Calculated properties

| Compound | Space group | Functional | Result |
|---|---|---|---|
| BiClNb | R3m, No. 160 | PBE+D3(BJ) | density 7.993 g/cm³; mean distance to the nearest neighbour 2.698 Å; lattice constant a 3.229 Å; lattice constant c 23.28 Å; mean distance from the Bi site to its 3 nearest neighbours 3.074 Å |
| TiPtS4 | P2/m | PBE+D3(BJ) | density 5.636 g/cm³; mean distance to the nearest neighbour 2.408 Å; lattice constant a 5.447 Å; lattice constant b 3.479 Å; lattice constant c 5.774 Å; β of the conventional cell 91.77 ° |
| AgAsBr4 | R-3m, No. 166 | PBE+D3(BJ) | density 5.386 g/cm³; mean distance to the nearest neighbour 2.778 Å; lattice constant a 4.017 Å; lattice constant c 33.26 Å; mean distance from the As site to its 6 nearest neighbours 2.754 Å |
| Hf2O6PbSn | P4/mmm, No. 123 | GGA-PBEsol | density 9.378 g/cm³; lattice constant a 4.101 Å |